## wz-Zn0.67Mg0.33O with Sc and compensating vacancies on 8.33% and 4.17% of the cation lattice sites, respectively, cell and ions relaxed to zero stress, one Zn26Mg16Sc4O48 SQS cell, single ferroelectric domain
DFT-r2SCAN results
remark: not checked against measurements
e31 piezoelectric coefficient: -0.43 C m⁻²
e15 piezoelectric coefficient: -0.32 C m⁻²
piezoelectric modulus e31,f of a laterally clamped film: -2.17 C m⁻²

## polar o-HfO2 co-doped on the cation sublattice with Ba (3.12%) and Mo (3.12%), fully relaxed (zero stress), one Hf30BaMoO64 SQS realization, single ferroelectric domain, Voigt axes 1 ∥ long lattice vector and 3 ∥ P counted from fluorite
DFT-PBEsol results
remark: not checked against measurements
e31 piezoelectric coefficient: -2.44 C m⁻²
e32 piezoelectric coefficient: -1.57 C m⁻²
e15 piezoelectric coefficient: -0.29 C m⁻²
e24 piezoelectric coefficient: 0.78 C m⁻²